Simulation summary

r2SCAN predicts that ScZrRuCu (space group P4/nmm) has a total magnetic moment per atom of 0.0 μ_B/atom.
r2SCAN+rVV10 gives rutile SnO2 (space group P42/mnm) a total magnetic moment per atom of 0.0 μ_B/atom.
r2SCAN+rVV10 gives SnCl₄ (space group P2₁/c) a total magnetic moment per atom of 0.0 μ_B/atom.
r2SCAN gives HoIr₂P₂ (space group P3̄m1) (remark: 4f moments left out) a total magnetic moment per atom of 0.0 μ_B/atom.
HSEsol predicts that Ba₁₆CuAl₆NbSb₈S₄₀ (space group Cm) has a total magnetic moment per atom of 0.0 μ_B/atom.
r2SCAN+rVV10 predicts that NaGdHg30Se8S24 (space group Cm) (remark: the magnetic order is undecided) has a total magnetic moment per atom of 0.1 μ_B/atom.
r2SCAN predicts that Co₄Ir₅ (space group Immm) has a total magnetic moment per atom of 0.0 μ_B/atom.
HSE06 gives CdZnAs4 (space group P21/c) a total magnetic moment per atom of 0.0 μ_B/atom.
r2SCAN predicts that Gd16CoSi7O40 (space group P1) (remark: the magnetic order is undecided) has a total magnetic moment per atom of 0.1 μ_B/atom.
r2SCAN predicts that TaV₃C (space group Pnma) has a total magnetic moment per atom of 0.0 μ_B/atom.
PBEsol predicts that NaPt₈ (space group P3̄m1) has a total magnetic moment per atom of 0.0 μ_B/atom.
r2SCAN+U gives NaMnFeO4 (space group P-1) (remark: the magnetic order is undecided) a total magnetic moment per atom of 0.0 μ_B/atom.